Computed values

SnCuO2, 2D slab, uniaxial ε = +0.8% along the shortest lattice translation
functional: DFT (PBEsol)
mean nearest-neighbour (NN) spacing: 2.002 Å
height difference Δz between the highest and lowest atoms: 1.517 Å
shortest O–neighbor distance in the first coordination shell: 1.920 Å
largest O–ligand distance in the first coordination shell: 1.938 Å
resulting in-plane strain in the transverse direction: -0.373 %

TiSnSSe3, 2D slab, uniaxial ε = +2% along the shortest lattice translation
functional: PET-OMAD-S (machine-learned potential)
E_strain: 2.557 meV/atom
in-plane uniaxial stress (+ tensile, − compressive): 1.049 N/m

Hg2Zn2S3Se [P3m1, trigonal], ε_biax = +1.2% in the (11-20) plane
functional: PET-OMat-S (machine-learned potential)
E_strain: 2.036 meV/atom
average of the two in-plane principal stresses (tension taken as positive): 1.105 GPa

MnFeNi [I4mm, tetragonal], uniaxially strained by +1.5% along [001]
functional: PET-OMat-S (machine-learned potential)
remark: not the ground state
mean atomic volume: 11.4 Å^3/atom

PtHg2 [Fm-3m, cubic]
functional: DFT (PBE)
min. optical phonon freq. at Γ (imag. as negative): 80.91 1/cm

HfTiMo2 [P2/m], at 3 GPa
functional: DFT (PBEsol)
mean atomic volume: 16.3 Å^3/atom

Mg4HfSiO8 [C2/m, monoclinic], pressure: 4 GPa
functional: MACE-MPA-0 (machine-learned potential)
mean atomic volume: 10.7 Å^3/atom

SnGeSi8 [R3m, rhombohedral]
functional: GFN1-xTB (tight binding)
remark: doubtful: the gap is so narrow that the bands may be crossed or inverted
computed minimum direct band gap: 0.522 eV

In3Ga [Cmmm, orthorhombic]
functional: DFT (PBEsol)
remark: without LO-TO splitting
top zone-centre optical mode: 127 1/cm

La3YO6 [P3m1], -1% uniaxial strain along [1-100]
functional: DFT (PBE)
computed VBM–CBM gap: 3.91 eV

Sr2AsH [P4/mmm]
functional: DFT (PBE)
K0: 36 GPa

hexagonal-diamond Ge
functional: HSE06 hybrid DFT
computed minimum direct band gap: 0.293 eV